Computed values

Crystal & Space group & Case & Theory & Remark & Result \\
\hline
bare C54-phase TiSi2(001) & - & C atom (bonded to 3 H and C) of intact adsorbed EtOH, coverage 0.64 per nm² & r2SCAN on r2SCAN+rVV10 geometries & the thin slab distorts; the surface is metastable, as it has a lower form & Bader effective charge of carbon in the ground state 0.04 e \\
clean Mo(110) & - & C atom (in C6H18HfN3; bonded to 3 H and N; C-N 1.45 Å) of the adsorbed product of the step Hf(NMe2)4 → Hf(NMe2)3* + NMe2*, coverage 0.89 per nm² & r2SCAN on r2SCAN+rVV10 geometries & the product may have lower forms & Bader effective charge of carbon in the ground state 0.40 e \\
alpha-quartz SiO2(0001) bearing 9.7 geminal silanol groups per square nanometer & - & C atom (in CH2O; bonded to 2 H and O, and to O of the surface) of reacted HCHO (turned into CH3O2 (with OH from the slab, on Si)), coverage 0.70 per nm² & r2SCAN on r2SCAN+rVV10 geometries & other products may be lower & Bader effective charge of carbon in the ground state 1.08 e; Bader charge on C in the core-hole state, including the charge of the hole -0.03 e; increase in the adsorbate's Bader electron population with the core hole (an overestimate of the charge transfer) 0.69 \\
hydroxylated (-111) surface of monoclinic HfO2 with 2.3 terminal and 2.3 bridging OH groups per nm² & - & C atom (in C6H16HfN2; bonded to 2 H, N and C; C-N 1.45 Å, C-C 1.52 Å) of the adsorbed product of the step O-H* + O-Hf(NEtMe)3* → (O)2Hf(NEtMe)2* + HNEtMe (earlier: Hf(NEtMe)4 binds at O-H and loses NEtMe as HNEtMe), coverage 0.76 per nm² & r2SCAN on r2SCAN+rVV10 geometries & the product may have lower forms & Bader effective charge of carbon in the ground state 0.39 e; Bader charge on C in the core-hole state, including the charge of the hole -0.73 e; increase in the adsorbate's Bader electron population with the core hole (an overestimate of the charge transfer) 0.16 \\
Ru(0001)-p(2×2)-O (θ = 1/4, hcp sites) & - & C atom (in CH3O3S; bonded to 3 H and S) of reacted MeSO3H (split into CH3O3S (on Ru) and H (on O)), coverage 0.99 per nm² & r2SCAN on r2SCAN+rVV10 geometries & other products may be lower; the hole is probably overscreened in this small cell & Bader charge on C in the core-hole state, including the charge of the hole -1.19 e; increase in the adsorbate's Bader electron population with the core hole (an overestimate of the charge transfer) 0.44 \\
beta-silicon nitride & - & C-Ge pair (C_Si–Ge_Si), charge 0, atom: C with 4 N at 1.50 to 1.56 Å, part of the defect & r2SCAN & - & ground-state partial charge on carbon from Bader analysis 1.21 e \\
hydroxyl-terminated α-Al2O3(0001) at a bridging OH coverage of 15.3 nm⁻² & - & C atom (in C2H6Al; bonded to 3 H and Al; C-Al 1.99 Å) of the adsorbed product of the step O-SiMe3* + Al2Me6 → O-Al2Me5* + SiMe4 (earlier: SiMe3(NMe2) binds at O-H and loses NMe2 as HNMe2), coverage 0.73 per nm² & r2SCAN on r2SCAN+rVV10 geometries & the product may have lower forms & Bader effective charge of carbon in the ground state -0.70 e; Bader charge on C in the core-hole state, including the charge of the hole -1.35 e; increase in the adsorbate's Bader electron population with the core hole (an overestimate of the charge transfer) 0.10 \\
pristine CoSi2(111) terminated by a complete Si–Co–Si triple layer & - & C atom (in C2H5; bonded to 2 H and C, and to Si of the surface) of reacted ZnEt2 (split into C2H5Zn (on Co and Si) and C2H5 (on Si)), coverage 0.91 per nm² & r2SCAN on r2SCAN+rVV10 geometries & other products may be lower & Bader effective charge of carbon in the ground state -0.64 e; Bader charge on C in the core-hole state, including the charge of the hole -1.34 e; increase in the adsorbate's Bader electron population with the core hole (an overestimate of the charge transfer) 0.49 \\
Si(100)-(2×1) with two H atoms per dimer, one at each end & - & C atom (in C6H10; bonded to 3 H and C; one of 2 alike) of reacted 3-hexyne (inserted into a surface Si-Si bond), coverage 0.85 per nm² & r2SCAN on r2SCAN+rVV10 geometries & other products may be lower & Bader effective charge of carbon in the ground state 0.03 e; Bader charge on C in the core-hole state, including the charge of the hole -1.08 e; increase in the adsorbate's Bader electron population with the core hole (an overestimate of the charge transfer) 0.18 \\
gaseous (3-aminopropyl)triethoxysilane (APTES) & - & C atom (bonded to 2 H, N and C), isolated molecule & r2SCAN on r2SCAN+rVV10 geometries & - & Bader effective charge of carbon in the ground state 0.37 e; Bader charge on C in the core-hole state, including the charge of the hole -0.74 e \\
4H-silicon carbide & P6_3mc, No. 186 & F-F pair (F_C–F_i), 4H polytype, charge 0, on the C site with 4 Si at 1.89 Å, atom: C with 4 Si at 1.86 to 1.90 Å, 3.3 Å from the defect & r2SCAN & - & ground-state partial charge on carbon from Bader analysis -2.74 e; change in C Bader charge relative to the perfect crystal -0.01 e \\
gallium(III) arsenide & F-43m, No. 216 & C on As's site at the coherent twin boundary on (111), a rotation twin, charge -1 & r2SCAN (VASP) & - & carbon Bader net charge at the nearest site to the fault plane -1.3 e; distance from C on the site closest to the fault plane to its nearest Ga neighbor 2.050 Å; off-center displacement of C at the site closest to the fault plane 0.00 Å; QTAIM charge of C at a site remote from the fault -1.3 e; d_min(C–Ga) far from the fault 2.050 Å; off-center displacement of C far from the fault 0.00 Å \\
dititanium nitride & P4_2/mnm, No. 136 & C in an interstitial position (C_i), another low site, C next to 6 Ti, 1.78 Å from the nearest ideal Ti site & r2SCAN & - & q_Bader(C) -1.87 e; C Bader volume 11.9 Å^3 \\
gaseous bis(ethylcyclopentadienyl)ruthenium (Ru(EtCp)2) & - & C atom (bonded to H, 2 C and Ru; the lower in binding energy of 2 such; one of 4 alike), isolated molecule & r2SCAN on r2SCAN+rVV10 geometries & - & Bader effective charge of carbon in the ground state -0.08 e; Bader charge on C in the core-hole state, including the charge of the hole -1.23 e \\
bare NiSi(010), in the setting Pnma, whose b is the shortest axis & - & C atom (in CO; bonded to O, and to Ni of the surface) of reacted Ni(CO)4 (split into C3NiO3 (on Ni and Si) and CO (on Ni)), coverage 0.89 per nm² & r2SCAN on r2SCAN+rVV10 geometries & the thin slab distorts; the surface is metastable, as it has a lower form; other products may be lower & Bader effective charge of carbon in the ground state 0.97 e; Bader charge on C in the core-hole state, including the charge of the hole 0.32 e; increase in the adsorbate's Bader electron population with the core hole (an overestimate of the charge transfer) 1.08 \\
pristine RuAl(110) & - & C atom (in C8H10O2Ru; bonded to 3 C and Ru; one of 2 alike) of reacted tricarbonyl(2,3-dimethylbutadiene)ruthenium (split into C8H10O2Ru (on Al and Ru) and CO (on Ru)), coverage 1.00 per nm² & r2SCAN on r2SCAN+rVV10 geometries & other products may be lower & Bader effective charge of carbon in the ground state -0.15 e; CLS_max − CLS_min for C 1s over like atoms (initial state) 0.12 eV \\
gaseous triethylaluminium (AlEt3) & - & C atom (bonded to 3 H and C; one of 3 alike), isolated molecule & r2SCAN on r2SCAN+rVV10 geometries & - & Bader effective charge of carbon in the ground state -0.02 e; Bader charge on C in the core-hole state, including the charge of the hole -1.09 e \\
gaseous methanesulfonic acid (MeSO3H) & - & C atom (bonded to 3 H and S), isolated molecule & r2SCAN on r2SCAN+rVV10 geometries & - & Bader effective charge of carbon in the ground state -0.16 e; Bader charge on C in the core-hole state, including the charge of the hole -1.18 e \\
gaseous triethoxyphosphine (P(OEt)3) & - & C atom (bonded to 3 H and C; one of 3 alike), isolated molecule & r2SCAN on r2SCAN+rVV10 geometries & - & Bader effective charge of carbon in the ground state 0.03 e; Bader charge on C in the core-hole state, including the charge of the hole -1.12 e; CLS_max − CLS_min for C 1s over like atoms (initial state) 0.07 eV \\
clean Co(0001) & - & C atom (in CO; bonded to O, and to 3 Co of the surface) of the adsorbed product of the step Ru(dmbd)(CO)3 → Ru(dmbd)(CO)2* + CO* (dmbd = 2,3-dimethylbutadiene), coverage 1.19 per nm² & r2SCAN on r2SCAN+rVV10 geometries & the product may have lower forms & Bader effective charge of carbon in the ground state 0.56 e; Bader charge on C in the core-hole state, including the charge of the hole -0.10 e; ground-state local spin moment of C -0.06 μB; local spin moment of C in the presence of the core hole -0.15 μB; increase in the adsorbate's Bader electron population with the core hole (an overestimate of the charge transfer) 1.14 \\
pristine TiN(100) & - & C atom (bonded to 3 H and Si; one of 3 alike) of intact adsorbed trimethyl(pyrrolidino)silane, coverage 0.86 per nm² & r2SCAN on r2SCAN+rVV10 geometries & - & Bader effective charge of carbon in the ground state -0.69 e \\
clean W(110) & - & C atom (bonded to 3 H and N; one of 2 alike) of intact adsorbed 1,3-dimethylimidazol-2-ylidene, coverage 0.88 per nm² & r2SCAN on r2SCAN+rVV10 geometries & - & Bader effective charge of carbon in the ground state 0.36 e; Bader charge on C in the core-hole state, including the charge of the hole -0.79 e; increase in the adsorbate's Bader electron population with the core hole (an overestimate of the charge transfer) 0.62 \\
gaseous propene & - & C atom (bonded to 3 H and C), isolated molecule & r2SCAN on r2SCAN+rVV10 geometries & - & Bader effective charge of carbon in the ground state 0.07 e; Bader charge on C in the core-hole state, including the charge of the hole -1.12 e \\
clean (100) surface of germanium with p(2×2) ordering of buckled dimers & - & C atom (in C9H24HfN3; bonded to 3 H and N; one of 3 alike) of the adsorbed product of the step Hf(NEtMe)4 → Hf(NEtMe)3* + NEtMe*, coverage 0.78 per nm² & r2SCAN on r2SCAN+rVV10 geometries & the product may have lower forms & Bader effective charge of carbon in the ground state 0.28 e; Bader charge on C in the core-hole state, including the charge of the hole -0.82 e; increase in the adsorbate's Bader electron population with the core hole (an overestimate of the charge transfer) 0.24; CLS_max − CLS_min for C 1s over like atoms (initial state) 0.25 eV \\
gaseous isopropanol (iPrOH) & - & C atom (bonded to 3 H and C; one of 2 alike), isolated molecule & r2SCAN on r2SCAN+rVV10 geometries & - & Bader effective charge of carbon in the ground state 0.06 e; Bader charge on C in the core-hole state, including the charge of the hole -1.10 e; CLS_max − CLS_min for C 1s over like atoms (initial state) 0.18 eV \\
titanium trialuminide & I4/mmm, No. 139 & migration of the C interstitial, at the highest saddle for diffusion within the (001) plane, C next to 4 Al and 2 Ti & r2SCAN & - & q_Bader(C) -2.78 e; C Bader volume 16.8 Å^3 \\
clean Ir(111) & - & C atom (in CH3; bonded to 3 H, and to Ir of the surface) of reacted ZnMe2 (split into CH3Zn (on Ir) and CH3 (on Ir)), coverage 0.98 per nm² & r2SCAN on r2SCAN+rVV10 geometries & other products may be lower & Bader effective charge of carbon in the ground state -0.16 e; Bader charge on C in the core-hole state, including the charge of the hole -1.11 e; increase in the adsorbate's Bader electron population with the core hole (an overestimate of the charge transfer) 0.72 \\
gaseous (N,N'-diisopropylacetamidinato)copper dimer ([Cu(iPr-amd)]2) & - & C atom (bonded to 3 H and C; C-C 1.53 Å; one of 8 alike), isolated molecule & r2SCAN on r2SCAN+rVV10 geometries & - & Bader effective charge of carbon in the ground state 0.09 e; Bader charge on C in the core-hole state, including the charge of the hole -1.05 e \\
gaseous triisopropoxooxovanadium (VO(OiPr)3) & - & C atom (bonded to H, O and 2 C; one of 3 alike), isolated molecule & r2SCAN on r2SCAN+rVV10 geometries & - & Bader effective charge of carbon in the ground state 0.55 e; Bader charge on C in the core-hole state, including the charge of the hole -0.55 e \\
pristine hexagonal La2O3(0001) & - & C atom (in C2H3O2; bonded to 2 O and C, and to La of the surface) of reacted acetic acid (split into C2H3O2 (on La) and H (on O)), coverage 0.83 per nm² & r2SCAN on r2SCAN+rVV10 geometries & other products may be lower; a little less sure, as it converged slowly & Bader charge on C in the core-hole state, including the charge of the hole 0.43 e; increase in the adsorbate's Bader electron population with the core hole (an overestimate of the charge transfer) 0.22 \\
hydroxylated wurtzite ZnO(0001) surface with 5.6 OH per nm² in bridge sites & - & C atom (in C2H6GaO; bonded to 3 H and C) of the adsorbed product of the step O-GaEt2* + H2O → O-GaEt(OH)* + C2H6 (earlier: GaEt3 binds at O-H and loses Et as C2H6), coverage 0.92 per nm² & r2SCAN on r2SCAN+rVV10 geometries & the slab has an unscreened polarization field; the product may have lower forms & Bader effective charge of carbon in the ground state 0.03 e; Bader charge on C in the core-hole state, including the charge of the hole -1.10 e; increase in the adsorbate's Bader electron population with the core hole (an overestimate of the charge transfer) 0.15 \\